Computed values

- Y2BaSi3O10 [P2_1/m]: r²SCAN energy separation ΔE to the next valence band 0.00 eV